Calculated properties

Within r²SCAN, FeIr3 in Pmmm is found to have a log moment slope with log volume of 0.92 and a hydrostatic bulk modulus of 303 GPa.
Within r²SCAN, Sc3FeGe3 in C2/m, #12 is found to have a log moment slope with log volume of 1.12 and a hydrostatic bulk modulus of 99.3 GPa.
Within r²SCAN, EuScGe in I4/mmm, #139 is found to have a log moment slope with log volume of 0.00 and a hydrostatic bulk modulus of 51.0 GPa.
Ta4Mo3Fe in Pmmm, #47 was studied in r²SCAN, where its log moment slope with log volume equals 4.41 and its hydrostatic bulk modulus equals 227 GPa.